First-principles data

We ran r²SCAN+rVV10 on the reaction MoCl5 → MoCl4* + Cl* at a full inhibitor layer of aniline (bound by aniline → C6H6N* + H*; 1.4 per nm²) on dehydrated amorphous SiO2 with 1.4 free OH groups per nm² and strained, exposed Si atoms (1.45 nm² cell) (remark: not checked against measurements; one patch of a glass that a learned potential made; the slab has a lower form) and found that its transition-state energy (relative to the separated reactants) is 0.34 eV, its activation barrier (from the adsorbed state) is 1.49 eV and its reaction energy (from the separated reactants to the adsorbed products) is -0.90 eV. When the reaction Si-CH3 + NH3 → Si-NH2 + CH4 of one molecule with one Si-CH3 bond in hydrogenated amorphous silicon carbon nitride (SiCN:H) with 39 at.% H (model composition Si36N22C28H54) (at one 1.87 Å bond picked as typical, with the attacked Si bonded to 2 N and 2 C, and the leaving C to 3 H and 1 Si at angles of 110°, 111° and 113° to the bond) is calculated with rev-vdW-DF2 on r²SCAN+rVV10 geometries (remark: barely checked against measurements; the glass is a bond-switching model; probably about 0.2 eV too low, to judge by coupled cluster on molecules), the transition-state energy (relative to the free gas and the empty glass) is 2.00 eV and the activation barrier (from the molecule's lowest state beside the bond) is 1.62 eV. We ran optB88-vdW//r²SCAN+rVV10 on the reaction MoCl5 → MoCl5* (between the inhibitors) at a full inhibitor layer of butylamine (bound by BuNH2 → C4H10N* + ½ H2; 5.9 per nm²), less one molecule per cell, on Mo (110), bare (1.54 nm² cell) (remark: not checked against measurements; the top may be a constrained point on the way into the layer) and found that its transition-state energy (relative to the separated reactants) is -1.10 eV. We ran rev-vdW-DF2 on r²SCAN+rVV10 geometries on the reaction Si-N + H2 → Si-H + H-N of one molecule with one Si-N bond in amorphous Si2N2O (at one 1.73 Å bond picked as typical, with the attacked Si bonded to 1 O and 3 N, and the leaving N to 3 Si at angles of 86° and 119° to the bond) (remark: barely checked against measurements; a learned potential made the glass; other bonds change too; probably about 0.2 eV too low, to judge by coupled cluster on molecules; the highest of 3 saddles; the attacked bond doesn't fully break) and found that its transition-state energy (relative to the free gas and the empty glass) is 2.62 eV and its activation barrier (from the molecule's lowest state beside the bond) is 1.73 eV.